## the reaction Hf(N(CH3)2)3(NH3)* → Hf(N(CH3)2)3* + NH3* on Hf/N-terminated HfN(100)
rev-vdW-DF2 results
remark: the barrier may be too low, as DFT didn't follow the whole path
length of the breaking Hf-N bond in the transition state: 2.69 Å
imaginary frequency of the transition state (magnitude, rigid slab): 160 1/cm
transition-state net Bader charge of the adsorbate: -0.63 e
ZPE correction to Ea,fwd: 0.04 eV